SevenNet-l3i5 (machine-learned potential) predicts that Ba2Cu2NiO2Se2 (I4/mmm) has a softest optical mode frequency at q = 0 (negative if unstable) of 45.42 cm-1. MACE-MPA-0 (machine-learned potential) gives ScPd2Sb (Fm-3m) a softest optical mode frequency at q = 0 (negative if unstable) of 86.64 cm-1. PET-OMat-S (machine-learned potential) gives ScAl5B2N8 (P3m1) a softest optical mode frequency at q = 0 (negative if unstable) of -89.92 cm-1. MACE-MPA-0 (machine-learned potential) gives NbTiPt6 (P4/mmm) a softest optical mode frequency at q = 0 (negative if unstable) of 79.00 cm-1.